compound	functional	distance to the closest Se atom at the transition state for the easiest surface hop [Å]	height h at the TS of the most favorable hop, above the top atom of the clean surface [Å]	Bader charge at the transition state for the most favourable hop [e]	magnitude of the adatom's Hirshfeld spin moment at the transition state of the lowest-barrier hop [μB]
single C adatom supported on a WSe2 monolayer sheet	r2SCAN+rVV10	1.87	-0.12	-0.81	0.00